DFT results

r²SCAN+rVV10 run on alpha-vanadia (Pmmn), Vac_V^{×} center, V-rich finished: defect formation energy = 11.52 eV
r²SCAN with HSE06 band edges run on Cs3 H5 Zn1 (I4/mcm), K_Cs center, Wyck. 8h, x/a = 0.18, y/b = 0.68, z/c = 0 finished: transition level above valence band (+2/0) = 0.89 eV, transition level below conduction band (+2/0) = 2.82 eV